DFT results

Task: estimate the r2SCAN meta-GGA result for ordered Ta₀.₅Nb₀.₅HfGe₂ in Pmmm.
Answer: volume 17.7 Å³ per atom

Task: estimate the GLLB-SC result for Zn3WN4 in P21.
Answer: hole mass (harmonic mean over directions) 0.967 m_e

Task: estimate the r2SCAN meta-GGA result for Pt₃Al in Pm3̄m (-1.6% equibiaxial strain in (001)).
Answer: volume 14.5 Å³ per atom

Task: estimate the DFT (PBE) result for BiRu₂AlO₆ in R3.
Answer: volume 11.6 Å³ per atom